When a (105) slab of Ti3MoIr [#107] is calculated with r2SCAN meta-GGA, the specific surface energy is 2.29 J/m².

When Sr2ScNbO6 [#14] is calculated with r2SCAN meta-GGA, the heat of formation is -3.43 eV atom⁻¹.

When Pd4Cu5Al [P-1] is calculated with r2SCAN+rVV10, the elongation of the equilibrium morphology is 1, the equilibrium crystal shape (ECS) flatness is 1.014, the fraction of the Wulff shape covered by the predominant {hkl} family is 16 %, the average surface energy of the equilibrium crystal shape is 1.95 J/m², the formation energy at a particle size of 5 nm is -0.104 eV atom⁻¹ and the Wadell sphericity of the Wulff polyhedron is 0.94.

When a (102) slab of ordered AgIn0.5Ga0.5S2 [#82] is calculated with r2SCAN+rVV10, the specific surface energy is 0.63 J/m².

When BABF [#190] is calculated with r2SCAN meta-GGA, the magnetization M is 0.00 μ_B/atom.

When Na23Ba6Ag [#225] is calculated with r2SCAN meta-GGA, the density is 1.88 g/cc, the decomposition energy ΔEd (compound minus competing phases) is -7 meV atom⁻¹, the cohesive energy of the solid is 1.36 eV atom⁻¹ and the DOS at the Fermi level is 0.52 per eV per atom.

We ran r2SCAN meta-GGA on a (112) slab of D022 titanium trialuminide (remark: on (112), with the saddle 0.08 eV below the gas) and found that its dissociative adsorption barrier of gas-phase H2O (r2SCAN) is 0.00 eV.

We ran HSE06 hybrid DFT on Zn24NbV15O64 [#8] and found that its calculated electronic band gap Eg with SOC included is 4.33 eV.

We ran r2SCAN meta-GGA on a (110) slab of Co2AlGe [#225] and found that its specific surface energy is 1.59 J/m².

When the point defect V_Te (q = 0) in K3BiTe3 [#198] (under tellurium-rich conditions) is calculated with r2SCAN meta-GGA, the energy of formation is 1.92 eV.

We ran r2SCAN meta-GGA on a (11-20) slab of Sr3PbNiO6 [#167] and found that its VBM depth below vacuum is 2.91 eV.

We ran r2SCAN meta-GGA on Nb2VC2 [#15] and found that its modulus of rigidity is 116 GPa and its Young's modulus E is 298 GPa.